First-principles data

r2SCAN gives Ti5Ru3 (space group P4/mmm) a bulk modulus of 183 GPa.

PBEsol predicts that ZrSnO4 (space group Cmmm) has an E_form of -2.58 eV atom⁻¹.